{"compound": "Ag3PaCl8", "space_group": "No. 21", "method": "r2SCAN+rVV10 shifted to the HSE06 gap", "refractive index at 589 nm (along a)": 2.02, "refractive index at 589 nm (along b)": 1.98, "refractive index at 589 nm (along c)": 2.01}
{"compound": "Sc2Pd3Cu4", "space_group": "No. 12", "method": "r2SCAN", "interband ε2 (3 eV)": 16, "interband ε2 (5 eV)": 8.3}
{"compound": "PtBiSb", "space_group": "No. 198", "method": "r2SCAN", "field gradient Vzz (Bi) [×10²¹ V/m²]": 13.6, "field gradient's asymmetry (Bi)": 0.00, "quadrupole coupling size (Bi) [MHz]": 139, "highest NQR line (Bi) [MHz]": 23.1, "field gradient Vzz (Sb) [×10²¹ V/m²]": 3.62, "field gradient's asymmetry (Sb)": 0.00}
{"compound": "Ca2Pt6AsP", "space_group": "No. 59", "method": "r2SCAN", "absorption of a small sphere in water (400 to 700 nm) [μm²/μm³]": 20, "absorption of a small sphere in water (700 to 1350 nm) [μm²/μm³]": 6.2}
{"compound": "Ba3Zn2Sn3", "space_group": "No. 63", "method": "r2SCAN", "permittivity at 633 nm (ε1)": 9.4, "permittivity at 633 nm (ε2)": 25}
{"compound": "YMgAl", "space_group": "No. 189", "method": "r2SCAN", "states at the Fermi level [per eV per atom]": 0.16}
{"compound": "CaZnSi", "space_group": "No. 194", "method": "r2SCAN", "elastic constant (C11) [GPa]": 168, "elastic constant (C12) [GPa]": 27.6, "elastic constant (C13) [GPa]": 28.7, "elastic constant (C33) [GPa]": 74.0, "elastic constant (C44) [GPa]": 41.4}
{"compound": "BaPd2GeAs", "space_group": "I4/mmm", "method": "r2SCAN", "interband ε2 (0.5 eV)": 44, "interband ε2 (0.75 eV)": 31, "interband ε2 (1 eV)": 29, "interband ε2 (1.25 eV)": 19, "interband ε2 (1.5 eV)": 13, "interband ε2 (2 eV)": 10}
{"compound": "La3Ir7Cu2", "space_group": "No. 166", "method": "r2SCAN", "states at the Fermi level per eV per atom of its element (La 5d)": 0.21, "states at the Fermi level per eV per atom of its element (La 4f)": 0.041, "states at the Fermi level per eV per atom of its element (Ir 5d)": 0.77, "states at the Fermi level per eV per atom of its element (Cu 3d)": 0.22}
{"compound": "magnesium monoxide", "space_group": "No. 136", "method": "r2SCAN", "mean Bader charge (Mg) [e]": 1.73, "mean Bader charge (O) [e]": -1.73}
{"compound": "Fe2PS3", "space_group": "No. 6", "method": "r2SCAN", "largest spin moment within a sphere [μB]": 0.95}
{"compound": "C20H30F6FeP", "space_group": "No. 12", "method": "r2SCAN+rVV10", "electron density of states mass [m_e]": 16, "effective density of conduction states at 300 K [per cm³]": 1.5e+21, "distance to the next conduction band of its spin [eV]": 2.04, "distance to the conduction bottom of the other spin [eV]": 1.34, "hole density of states mass [m_e]": 11, "effective density of valence states at 300 K [per cm³]": 9.1e+20}